formula; symmetry; case; method; remark; result
MoS2 monolayer with S partially exchanged for F (2.9 × 10¹⁴ cm⁻²); -; recoil ejection of Mo from the surface, kick along the outward normal to Mo, 3 Mo-S and 3 Mo-F bonds to the surface, 1.51 Å below the highest atom, 1.40 nm² cell at 0 K; r2SCAN meta-GGA; on a coarse k-mesh that may miss the band edges; calculated energy gap of the slab prior to the recoil event 0.55 eV
β-Si3N4(0001) with 6.0 F per nm² and 6.0 NH per nm²; -; recoil ejection of H from the surface, kick 50° from the outward normal at a random open azimuth to the H atom, which has 1 H-N bond to the surface and lies 0.45 Å below the highest atom, 1.50 nm² cell at 0 K; r2SCAN meta-GGA; on a coarse k-mesh that may miss the band edges; calculated energy gap of the slab prior to the recoil event 4.95 eV
gallium(III) nitride; P63mc, No. 186; brittle cleavage along a (10-10) sheet of Y solutes occupying Ga lattice sites, wurtzite-type, Y sheet concentration 1.51 nm⁻², i.e. 1 per 4 (1×1) cells of the plane, no net charge, original interplanar gap of 1.84 Å at the cut, each half ending in Ga and N, Y at the surface following cleavage and relaxation; r2SCAN meta-GGA; on a k-mesh that may miss the band edges; calculated slab band gap including surface states 1.93 eV
initially clean asymmetric-dimer Ge(100)-p(2×2) with F added to a coverage of 1.6 × 10¹⁴ atoms/cm²; -; recoil ejection of GeF from the surface, recoil group: whole GeF, direction: outward normal, Ge-Ge bonds to surface: 3, depth of group's Ge below highest atom: 1.68 Å, cell: 1.28 nm², temperature: 0 K; r2SCAN meta-GGA; on a coarse k-mesh that may miss the band edges; calculated energy gap of the slab prior to the recoil event 0.58 eV